Computed values

## D03 Mn$_3$Ga, at 6 GPa
HSE06 results
remark: doubtful
average volume per atom: 15.0 Å^3/atom

## C$_{16}$H$_8$Br$_2$N$_2$O$_2$ (space group P2$_1$/c, no. 14)
HSE06+D3 results
minimum optical phonon frequency ω$_{min}$ at the Γ point (imaginary modes negative): 38.62 cm-1

## CdSnZn$_2$Te$_4$ (space group Ama2, no. 40)
AM05 results
hole effective mass m$_h$* harmonically averaged over directions: 0.425 mₑ

## CuInGeS$_4$ (space group I-4, no. 82)
r²SCAN results
elastic stiffness constant C$_{33}$: 64.70 GPa
elastic stiffness constant C$_{44}$: 34.80 GPa
Hill-averaged Poisson ratio: 0.281
aggregate compressional wave velocity V$_P$: 4.282 km/s
transverse elastic wave velocity in the polycrystal: 2.364 km/s
θ$_D$ from the mean sound velocity: 278.4 K

## CSe$_2$ (space group P4$_2$/mnm, no. 136)
HISS results
calculated band gap: 3.47 eV

## MgPd4O8 (space group R-3m)
HISS+SOC results
remark: doubtful
calculated smallest direct gap: 2.123 eV

## wurtzite CdO (space group P6$_3$mc, no. 186), +2% uniaxial strain along [11-20], other dimensions held
HSE06 results
calculated band gap: 1.10 eV
experimental value: CdO (Fm-3m): optical gap = 2.3 eV (undoped)

## S (space group Pm-3m, no. 221)
vdW-DF3-opt1 results
remark: doubtful
avg. Fermi velocity v$_F$: 14.98 10⁵ m/s

## Ga2AsBi (space group I-42d)
PBEsol results
G$_{VRH}$: 29.89 GPa
Hill Young's modulus E$_H$: 75.60 GPa
elastic stiffness constant C$_{11}$: 81.98 GPa
elastic stiffness constant C$_{12}$: 38.71 GPa
elastic stiffness constant C$_{13}$: 40.08 GPa
elastic stiffness constant C$_{33}$: 79.76 GPa

## ordered Mg$_{0.5}$Cd$_{0.5}$Te$_{0.5}$Se$_{0.5}$ (space group P4/mmm, no. 123)
PET-OMat-S (machine-learned potential) results
average volume per atom: 25.3 Å^3/atom

## Nb2Ni2Zn3 (space group C2/m)
MACE-MPA-0 (machine-learned potential) results
G$_{VRH}$: 57.13 GPa
Hill Young's modulus E$_H$: 150.8 GPa
Hill-averaged Poisson ratio: 0.320
aggregate compressional wave velocity V$_P$: 5.112 km/s
transverse elastic wave velocity in the polycrystal: 2.632 km/s
θ$_D$ from the mean sound velocity: 361.0 K

## Mn$_3$FeCo$_2$Ni$_6$ (space group Pmm2, no. 25), +1% biaxial strain in the (001) plane
PET-OMat-S (machine-learned potential) results
average volume per atom: 11.5 Å^3/atom

## Lu2Ni2O7 (space group Fd-3m)
PBEsol results
remark: without LO-TO splitting
highest optical phonon frequency at Γ: 636 cm-1

## Y$_3$As$_2$ (space group R-3m, no. 166)
vdW-DF3-opt1 results
density of electronic states g(E) within roughly 0.2 eV on either side of the Fermi level: 0.811 states/eV per atom

## CdAsI (space group P2$_1$/m, no. 11), -1.5% biaxial strain in the (001) plane
LDA results
density of electronic states g(E) within roughly 0.2 eV on either side of the Fermi level: 0.169 states/eV per atom
strain-induced change in total energy: 2.031 meV/atom
avg. in-plane stress (+ = tension): -0.719 GPa

## In2Ge (space group Fm-3m)
vdW-DF-cx results
remark: doubtful
density of electronic states g(E) within roughly 0.2 eV on either side of the Fermi level: 0.234 states/eV per atom

## hemusite (Cu$_6$SnMoS$_8$), at 6 GPa
PET-OMat-S+D3(BJ) (machine-learned potential) results
average volume per atom: 17.5 Å^3/atom

## In$_5$AlAs$_4$Sb$_2$ (space group P3m1, no. 156)
PBEsol results
remark: without LO-TO splitting
highest optical phonon frequency at Γ: 337 cm-1

## CdNiOS (space group P4/nmm, no. 129)
MS2 results
calculated band gap: 0.00 eV

## Ca$_2$Pd$_3$AgGa$_4$ (space group P-4m2, no. 115), +0.5% biaxial strain in the (001) plane
PBEsol results
remark: doubtful
strain-induced change in total energy: 0.109 meV/atom

## ordered Cd$_{0.8}$Zn$_{0.2}$O (space group R3m, no. 160)
HSE06 results
remark: doubtful: the result may have an error that comes from the set-up or the analysis
strong optical absorption onset E$_{onset}$ at 10 μm⁻¹: 1.502 eV

## RbKNaSb (space group P-6m2, no. 187)
PBEsol results
minimum optical phonon frequency ω$_{min}$ at the Γ point (imaginary modes negative): 37.83 cm-1

## Mg2Pd2Ga3 (space group C2/m)
r²SCAN results
calculated density: 6.586 g/cm^3
mean nearest-neighbour distance: 2.575 Å
cell parameter a: 9.292 Å
b: 4.096 Å
lattice parameter c: 6.676 Å
lattice angle β of the conventional cell: 110.9 degrees

## monoclinic ScOF, -1% biaxial strain in the (001) plane
LDA results
remark: doubtful
hole effective mass m$_h$* harmonically averaged over directions: 1.930 mₑ